First-principles data

orthorhombic Rb₂PdCl₃Br (space group Amm2, #38)
functional: DFT (PBEsol)
mean electronic relative permittivity: 2.829
long-wavelength refractive index (mean over directions): 1.682

orthorhombic ordered Cd₀.₇₅Zn₀.₂₅O (space group Cmmm, #65)
functional: AM05
volume: 12 Å³ per atom